First-principles data

We ran r²SCAN-D4//ωB97X-D3(BJ) on SiBr3⁺ formation from gas-phase SiFBr3 (e⁻ + SiFBr3 → SiBr3⁺ + F + 2e⁻) (remark: not checked against measurements) and found that its thermochemical threshold energy at 0 K is 13.93 eV.
We ran CCSD(T)//ωB97X-D3(BJ) on the ion-pair channel e⁻ + (CF3)2CHOH(g) → CF3CHCF3⁺(g, rearranged) + OH⁻(g) + e⁻ (parent molecule: hexafluoroisopropanol) (remark: not checked against measurements) and found that its thermochemical threshold energy at 0 K is 11.70 eV.
When the gas-phase dissociative ionization e⁻ + AsH2Et → AsH2 + C2H5⁺ + 2 e⁻ is calculated with B2GP-PLYP-D3(BJ)//ωB97X-D3(BJ) (remark: not checked against measurements), the thermochemical threshold energy at 0 K is 10.60 eV.
We ran CCSD(T)//ωB97X-D3(BJ) on the gas-phase DEA pathway from Co(CO)(NO)(OH2) to the fragment anion NO⁻ and its neutral counterpart Co(CO)(OH2) (remark: not checked against measurements; some of this molecule's thresholds have a large triples correction; spin-contaminated) and found that its thermochemical threshold energy at 0 K is 1.68 eV.
When the gas-phase DEA channel Ir(OH)2 + e⁻ → Ir(OH)⁻ + OH is calculated with B2GP-PLYP-D3(BJ)//ωB97X-D3(BJ) (remark: not checked against measurements; a ground state's spin is unsure), the thermochemical threshold energy at 0 K is 2.67 eV.
We ran r²SCAN-D4//ωB97X-D3(BJ) on the electron-attachment-induced fragmentation of vapor-phase SiBrI2 into SiI2⁻ and neutral Br (remark: not checked against measurements) and found that its thermochemical threshold energy at 0 K is 0.65 eV.
We ran PBE0-D3(BJ)//ωB97X-D3(BJ) on the electron-induced dipolar dissociation of gaseous BHI into H⁻ and BI⁺ (remark: not checked against measurements) and found that its thermochemical threshold energy at 0 K is 11.53 eV.
We ran ωB97M-V//ωB97X-D3(BJ) on the gas-phase DEA channel Mg(SiH3)2 + e⁻ → Mg(SiH3)⁻ + SiH3 (remark: not checked against measurements) and found that its thermochemical threshold energy at 0 K is 1.27 eV.
We ran CCSD(T)//ωB97X-D3(BJ) on the electron-attachment-induced fragmentation of vapor-phase SbO(OH) into Sb(OH)⁻ and neutral O (remark: not checked against measurements) and found that its thermochemical threshold energy at 0 K is 3.81 eV.
When the gas-phase dissociative ionization e⁻ + Zr(NMe2)2(OH)2 → Zr(NMe2)(OH)2⁺ + NMe2 + 2 e⁻ is calculated with PBE0-D3(BJ)//ωB97X-D3(BJ) (remark: not checked against measurements), the thermochemical threshold energy at 0 K is 9.39 eV.
We ran B2GP-PLYP-D3(BJ)//ωB97X-D3(BJ) on the gas-phase dissociative electron attachment e⁻ + HfF4(OMe2) → HfF3(OMe2) + F⁻ (remark: not checked against measurements) and found that its thermochemical threshold energy at 0 K is 3.68 eV.
When dissociative electron ionisation of isolated MnOBr2 to MnOBr⁺ + Br + 2e⁻ (cation rearranged) is calculated with ωB97M-V//ωB97X-D3(BJ) (remark: not checked against measurements), the thermochemical threshold energy at 0 K is 11.51 eV.